First-principles data

[r2SCAN+rVV10] hydroxylated α-quartz SiO2(10-10) with 7.6 vicinal silanols nm⁻², etch step (*O)3SiF + HF(g) → (*O)2SiF2 + *OH (HF breaking the Si-O back bond, with a neighbouring group of the surface as the proton's relay), 1.31 nm² cell: zero-point contribution to the activation barrier measured from the adsorbed reactant = 0.00 eV, transition-state ZPVE relative to that of the separated reactants = 0.09 eV, ZPE correction to the reactant adsorption energy = 0.09 eV, zero-point vibrational energy (ZPVE) contribution to the reaction energy from isolated reactants to product = 0.10 eV
[r2SCAN+rVV10] hydroxylated Al2O3(0001) of the α phase, with 15.3 bridging OH groups per nm², reaction O-AlMe(OiPr)* + N2O → O-Al(OMe)(OiPr)* + N2 (oxidant's insertion; following O-H* + AlMe2(OiPr) → O-AlMe(OiPr)* + CH4; the grafted Al is bonded to one O and one OH of the surface), 1.37 nm² cell: zero-point vibrational energy (ZPVE) correction to the barrier from the adsorbed state = -0.06 eV, vibrational zero-point contribution to the saddle-point energy relative to the reactants at infinite separation = -0.04 eV, zero-point energy correction to the adsorption energy before reaction = 0.01 eV, ZPE correction to the reaction energy from separated reactants to separated products = 0.02 eV
[r2SCAN+rVV10] bare Ge(100) showing the p(2×2) buckled-dimer structure, reaction WF5* → WF4* + F* (further dissociation; following WF6 → WF5* + F*; the grafted W is bonded to one Ge of the surface), 1.28 nm² cell: ZPE correction to the barrier = -0.02 eV, ΔE_ZPE of the reaction = -0.02 eV
[r2SCAN+rVV10] H-terminated Si(111) (one H per surface Si atom), reaction Si-H* + Zr(NMe2)4 → Si-Zr(NMe2)3* + HNMe2 (ligand exchange on a hydrogen-ended surface), 1.15 nm² cell: zero-point vibrational energy (ZPVE) correction to the barrier from the adsorbed state = -0.04 eV, vibrational zero-point contribution to the saddle-point energy relative to the reactants at infinite separation = -0.04 eV, zero-point energy correction to the adsorption energy before reaction = 0.00 eV, ZPE correction to the reaction energy from separated reactants to separated products = 0.10 eV
[r2SCAN+rVV10] otherwise H-covered 4H-SiC(000-1) with bilayer steps, reaction SiF4(g) → SiF3* + F* (dissociative adsorption; SiF3 goes to the Si atom and F to the C atom) at an atom of a step's edge and the lower terrace's nearest (bare Si and bare C), 2.62 nm² cell: ZPE contribution to the surface reaction barrier Ea, referenced to the adsorbed reactant = -0.05 eV, change in the transition-state energy on including ZPE, versus separated reactants = -0.04 eV, zero-point energy correction to the adsorption energy before reaction = 0.01 eV, zero-point correction to ΔE_rxn, from the separated reactants to the product = 0.03 eV